## NbCu$_{2}$Co (P4/mmm)
SCAN+rVV10 results
density of states within about 0.2 eV of the Fermi level: 1.049 states/eV per atom
mean Fermi velocity: 3.185 10⁵ m/s

## NbPd$_{3}$Pt$_{5}$ (Imm2)
PBEsol results
remark: doubtful: the average over energy may be far from the value at the Fermi level itself, and can even change the other way
density of states within about 0.2 eV of the Fermi level: 0.839 states/eV per atom